Crystal, Symmetry, Case, Theory, Remark, Result
CHCHCHCHCH(a) → CHCHCHCHC(a) + H(a) on the Rh(111) facet, -, -, rev-vdW-DF2, -, d(C–H) at the transition state for the bond being cleaved 1.57 Å; magnitude of the TS imaginary frequency with the slab atoms held fixed 776 cm^-1; total net Bader charge of the adsorbed species in the TS geometry -0.45 e; zero-point energy contribution to the forward activation barrier -0.12 eV
h-BN, P63/mmc, Si on B's site, r2SCAN+rVV10 with HSE06 band edges, this method missed its lab check, upper limit of the stable charge-state range 1 e; lowest stable defect charge state -1 e
isolated system of two neutral palladium atoms, -, "lowest-energy state found, separate α and β spatial orbitals", scalar-relativistic r2SCAN, "spin-contaminated, so the true ground state's may differ", difference between the numbers of majority- and minority-spin electrons at 0.6 Å 0.00; difference between the numbers of majority- and minority-spin electrons at 0.8 Å 0.00
cubic diamond (carbon), -, "substitutional Ga atom, net magnetization 2 μB (q = +1), 1 μB (q = 0)", HISS + one-dimensional multiphonon theory with HSE06 coupling, "the carrier changes its orbital on the way; from an extrapolated curve; such values missed their lab check badly, and real capture can be far faster", "hole-capture cross section of the 0 charge state at 300 K, direct multiphonon process 2.6e-14 cm²"
baddeleyite (zirconium oxide), -, "Tc dopant on a Zr site, global-minimum configuration found for each charge state", DD-r2SCAN, not checked against measurements, "relaxation volume in charge state -1 with the Fermi level at the valence band maximum 1.9 Å³; V_rel (q = -1, E_F = CBM) 1.6 Å³"
interstitial carbon at the (111) twin boundary in NiSi (MnP structure type), -, Γ = 1/1.14 atoms/nm², r2SCAN meta-GGA, not checked against measurements, "segregation energy of the most favorable segregation site, with respect to an interstitial site in bulk NiSi (negative for binding) -1.70 eV"
gaseous GeH2F2⁻, -, "doublet, anion of: difluorogermane", ωB97X-D3(BJ), -, net Hirshfeld charge on the Ge atom 0.06 e; Hirshfeld charge on each H atom -0.12 e; Hirshfeld charge on each F atom -0.41 e; spin population (Hirshfeld) of the germanium atom 0.69; Hirshfeld spin density on each hydrogen atom 0.04; Hirshfeld spin density on each fluorine atom 0.11
an adlayer of atomic F on Al/Ir-terminated IrAl(110), -, 1.02 nm² cell, rev-vdW-DF2, not checked against measurements; the surface itself rearranges, "integral formation energy per adsorbate at 3.9 nm⁻², referred to gaseous F2 -3.45 eV; integral formation energy per adsorbate at 5.9 nm⁻², referred to gaseous F2 -3.45 eV; integral formation energy per adsorbate at 7.8 nm⁻², referred to gaseous F2 -3.43 eV; integral formation energy per adsorbate at 9.8 nm⁻², referred to gaseous F2 -3.43 eV"
gaseous Ni(OMe)⁺, -, cation of: methoxonickel, ωB97M-V//ωB97X-D3(BJ), -, multiplicity of the most stable spin state 3
amorphous In-Ga oxide (In:Ga = 1:1), -, "O atom (bonded to 1 In and 2 Ga; 2.64 Å from the defect) at an O vacancy holding one H (charge -1; as H on metal; the missing O was bonded to 3 In and 1 Ga; nearest metals In at 2.0 Å, Ga at 2.1 Å, In at 2.2 Å, In at 2.4 Å and Ga at 3.2 Å)", LAK on r2SCAN geometries, "such values missed their lab check; a learned potential made the glass; it may ionize in a larger cell; metals trap two of the electrons, and in HSE06 such forms are almost never as stable as charge +1", NQCC C_Q for ¹⁷O 5.06 MHz
"short-circuited Pt/PbTiO3/Pt heterostructure (tetragonal P4mm film, all layers (001)-oriented)", -, "17 cation planes thick, ending in TiO2, fcc Pt strained to fit the film, abrupt single-domain model, with Sn in place of all the outermost cations at its top interface, polarized away from the top interface, at the interface that the polarization points toward", r2SCAN+rVV10, not checked against measurements, areal density of contacts between titanium in the film and platinum in the electrode 26.6 per nm²; smallest interatomic separation between film-side Ti and electrode-side Pt 2.84 Å; interatomic distance averaged over Ti(film)···Pt(electrode) contacts 2.84 Å
Si2N2O with an amorphous structure, -, "reaction Si-O + HF → Si-F + H-O of one molecule with one Si-O bond, attack at the Si of one SiO1N3 unit, 1.64 Å bond taken as typical, leaving O shared by 2 Si with a bridging angle of 122°", r2SCAN on r2SCAN+rVV10 geometries, the same calculation in r2SCAN+rVV10 missed its lab check on reaction energies; a learned potential made the glass; other bonds change too; the attacked bond doesn't fully break, energy of the product minus that of the free molecule plus the empty glass 1.33 eV
glassy InGaZnO4, -, "Zn atom (neighbours O at 1.91, 1.92, 1.96 and 2.14 Å; nearest metal In at 3.03 Å), quenched, defect-free, sample ID 1", LAK ΔSCF on r2SCAN geometries, not checked against measurements; a learned potential made the glass, "E_B(Zn 2p) − ⟨E_B(Zn 2p, defect-free film)⟩ 0.44 eV"
gas-phase abstraction Ru(cymene)(tmm) + OH → Ru(cyclo[C(CH(CH2)(CH3))CHCHC(CH3)CHCH])(tmm) + H2O, -, "cymene: p-cymene, tmm: trimethylenemethane", transition-state theory with Eckart tunneling on ωB97M-V//ωB97X-D3(BJ), not checked against measurements, log₁₀ of the rate coefficient in cm³ molecule⁻¹ s⁻¹ at 100 °C in the high-pressure limit -13.7; log₁₀ of the rate coefficient in cm³ molecule⁻¹ s⁻¹ at 200 °C in the high-pressure limit -13.6; log₁₀ of the rate coefficient in cm³ molecule⁻¹ s⁻¹ at 300 °C in the high-pressure limit -13.6; log₁₀ of the rate coefficient in cm³ molecule⁻¹ s⁻¹ at 400 °C in the high-pressure limit -13.5
monolayer puckered GeS (free-standing) containing C_S, -, -, dielectric-dependent range-separated hybrid r2SCAN, the defect holds the carrier little better than the perfect sheet does; an unsure charge correction; such values missed their lab check, trap level E_t − E_v (+1/+2) -0.28 eV; trap depth E_c − E_t (+1/+2) 3.74 eV; absolute (+2/+1) transition level (vacuum level = 0) -6.42 eV
bare AlN(10-10), -, "Cl atom (in Cl3Si; bonded to Si, and to Al of the surface) of reacted SiCl4 (split into Cl3Si (on Al and N) and Cl (on Al)), coverage 1.08 per nm²", r2SCAN+rVV10, other products may be lower, r(Cl-Si) 2.20 Å; bond length between adsorbate Cl and surface Al 2.30 Å; height relative to the topmost heavy atom of the surface before adsorption 2.1 Å
"Hf0.5Zr0.5O2 (polar orthorhombic, No. 29) doped with Y and Nb on 12.5% and 12.5% of the cation sites respectively", -, "stress-free, one Hf12Zr12Y4Nb4O64 SQS, monodomain, 1 = long axis, 3 = polarization direction with fluorite as the nonpolar reference", HSE06 hybrid DFT, not checked against measurements, "piezoelectric strain constant d33 -2.4 pm/V; piezoelectric strain constant d31 -10.3 pm/V; piezoelectric strain constant d32 -2.4 pm/V; piezoelectric strain constant d15 -6.7 pm/V; piezoelectric strain constant d24 7.8 pm/V; clamped-film piezoelectric coefficient d33,f along c -5.01 pm/V"
"In-Ga-Zn oxide (amorphous, 3:1:1 metal atomic ratio)", -, "O atom (bonded to 1 In, 1 Ga and 1 Zn; 3.91 Å from the defect) at an O vacancy holding one H (charge +1; as H on metal; the missing O was bonded to 3 In; nearest metals In at 2.1 Å, In at 2.1 Å, In at 2.1 Å, Ga at 3.5 Å and In at 3.8 Å)", LAK on r2SCAN geometries, such values missed their lab check; a learned potential made the glass, NQCC C_Q for ¹⁷O 3.77 MHz
(01-12) face of α-AlF3 after addition of one AlF3 formula unit, -, "reaction Al* + 3 F* + 2 HCOOH(g) → AlF(HCOO)2(g) + 2 HF(g) at the added Al atom (originally bonded to 5 F), 1.92 nm² supercell", RPBE//r2SCAN+rVV10, r2SCAN+rVV10 missed its lab check on which materials etch, energy change of the overall reaction per etched atom 1.92 eV
the gas-phase reaction SiCl3N(C(CH3)(NCH(CH3)2))(CH(CH3)2) → SiCl3N(C(CH3)(NCH(CH3)2))(CHCH3) + CH3, -, -, r2SCAN-D4//PBE0-D3(BJ), not checked against measurements, molar reaction enthalpy at 298 K 276.8 kJ/mol
Pt2MgCa2, Immm, -, DFT (PBEsol), not checked against measurements, "ρλ along the a axis at constant λ 13.0 ×10⁻¹⁶ Ω m²; ρ₀λ product along b (constant mean free path approximation) 12.7 ×10⁻¹⁶ Ω m²; ρλ along the c axis at constant λ 19.8 ×10⁻¹⁶ Ω m²; product of bulk resistivity and electron mean free path, averaged over current directions, with constant mean free path 14.5 ×10⁻¹⁶ Ω m²"
C in place of one Si atom 5.3 Å below the Si-terminated ZrSi2(021) surface, -, axes c < a < b, rev-vdW-DF2, -, C height above the topmost atoms of the clean surface -5.30 Å; distance of C from the ideal lattice position 0.50 Å; distance between C and the closest Si atom 2.04 Å; distance between C and the closest Zr atom 2.48 Å; net Bader charge of C -1.63 e; greatest distance moved by a host atom 0.25 Å
interstitial H in amorphous In2O3, -, 180-atom sample no. 1, DD-PBE0 + transition-state theory with r2SCAN prefactors, "a learned potential made the glass; the activation energy is too high, to judge by measurements", log10 of the defect diffusion coefficient in cm²/s for charge state +1 at 100 °C -16.7; log10 of the defect diffusion coefficient in cm²/s for charge state +1 at 200 °C -13.7; log10 of the defect diffusion coefficient in cm²/s for charge state +1 at 300 °C -11.7; log10 of the defect diffusion coefficient in cm²/s for charge state +1 at 400 °C -10.2
"w-AlN(0001) parallel-plate capacitor (CoAl(110) plates, shorted, V = 0)", -, "8 cation planes in the film, lattice mismatch taken up by straining the CsCl-type CoAl, sharp-interface monodomain model", r2SCAN+rVV10, not checked against measurements, minimum in-plane principal strain applied to the electrode to match the film (positive for tension) -4.7 %; major principal strain imposed on the electrode to fit the film (positive in tension) -2.7 %